Within revPBE, a sheet of MoTe2 is found to have a valence band maximum below the vacuum level of 4.71 eV. TiTaRu2 [P4/mmm] (+2% uniaxial strain along [001]) was studied in PET-OMat-S (machine-learned potential), where its minimum optical phonon frequency ω_min at the Γ point (imaginary modes negative) equals 122.2 cm⁻¹. Within PBE, Ru2MoTi [No. 123] (remark: doubtful: it includes the strain energy of another functional's geometry) is found to have a formation energy per atom of -0.25 eV per atom. SnNiCuPd [No. 216] was studied in PBEsol, where its mean atomic volume equals 14.2 A^3/atom. Within PET-OMAD-S (machine-learned potential), Ti3VSi2Ge2 [No. 6] is found to have a mean atomic volume of 14.6 A^3/atom. Within vdW-DF, wolframite-type WNiO4 (FM ordering) is found to have a net magnetization of 0.33 μ_B/atom. Within SevenNet-l3i5 (machine-learned potential), HfZr2Ba3O9 [No. 164] is found to have a formation energy per atom of -3.28 eV per atom. Within PBEsol, Ti2Pb2P3Cl3 [No. 187] (at a pressure of 1.5 GPa) is found to have a density of states within about 0.2 eV of the Fermi energy of 0.400 states/eV per atom. Within revTPSS, Al3B5As8 [No. 8] is found to have a density of states within about 0.4 eV of the Fermi energy of 0.117 states/eV per atom. AlFeMnAs [No. 4] was studied in LDA, where its net magnetization equals 0.72 μ_B/atom. Within PBEsol, Mg3CuO4 [Pm-3m] (+1% biaxial strain in the (001) plane) is found to have a mean atomic volume of 9.4 A^3/atom. Within GW (G₀W₀@PBE), cubic AlSb (-3% biaxial strain parallel to (001)) is found to have a computed direct band gap of 2.519 eV. Experiment gives unstrained AlSb (F-43m) a smallest direct gap of 2.22 eV (300 K). An ultrathin sheet of WSSe was studied in LDA (remark: doubtful), where its conduction band minimum below the vacuum level equals 4.22 eV. ZrRbCsCl6 [No. 216] (+0.8% [110] uniaxial strain) was studied in PW91, where its computed direct band gap equals 3.658 eV. Within r²SCAN, Cs2Fe4Zn2O7 [P42/mnm] is found to have a net magnetization of 0.00 μ_B/atom. Li9Ge4 [No. 194] was studied in PBE, where its minimum optical phonon frequency ω_min at the Γ point (imaginary modes negative) equals 35.85 cm⁻¹.